Calculated properties

Compound	Symmetry	System	Method	Remark	Result	observed
NdSm2Ta3O12	P2/c	(010) surface	HSE06, as a correction to r2SCAN	4f levels left out	HSE06 electron affinity 2.76 eV; HSE06 ionization potential 8.37 eV	-
Hf6Sc4RbCsN12	P2/m	-	DFT-r2SCAN	-	bulk modulus B 171 GPa	-
MgSr2Sb2	P42/mcm	-	r2SCAN+rVV10	-	ΔE_f -1.05 eV per atom	-
Na4PbMgIn2Se2S6	P2/m	neutral In vacancy	DFT-r2SCAN	-	vacancy-induced change in total magnetic moment 0.00 Bohr magnetons	-
PtGe2Te2I2Cl2	P-3m1	(0001) surface	r2SCAN+rVV10	-	surface formation energy 0.11 J m-2	-
PbPd2Sm	Pmma	-	DFT-PBEsol	-	rigidity modulus 29 GPa; tensile modulus 78 GPa	-
rock-salt ScSb	Fm-3m	(100) surface	DFT-r2SCAN	-	surface formation energy 0.59 J m-2	-
TiCdO3	R3c	-	DFT-r2SCAN	-	density 6.12 g/cm3; formation energy with respect to competing phases 30 meV/atom; cohesive energy E_c 5.37 eV per atom	TiCdO3 (orthorhombic, Pnma): density = 6.5 g/cm³ (298 K)
Co7IrPt24	Pm-3m	-	DFT-r2SCAN	-	theoretical band gap E_g 0.00 eV	-
InN	Pnnm	-	DFT-r2SCAN	-	magnetic moment per atom 0.00 μB/atom	-
VO2Cl	P4/n	-	DFT-HSE06	-	theoretical band gap E_g 2.78 eV	-
RuZr31O64	P-42m	-	DFT-HSE06	-	bandgap calculated with spin–orbit coupling (SOC) 3.41 eV	-
BaPbBiSbO6	Pmn21	-	DFT-r2SCAN	-	magnetic moment per atom 0.00 μB/atom	-
CsAcTa2O7	P4/mmm	-	DFT-r2SCAN	-	mean atomic volume 16.1 Å^3/atom	-
CuGeO3(001) surface	P42/nmc	-	r2SCAN+U+rVV10	-	surface formation energy 0.32 J m-2	-
InHf2ZrS6	R-3	(0001) surface	r2SCAN+rVV10	-	surface formation energy 0.14 J m-2	-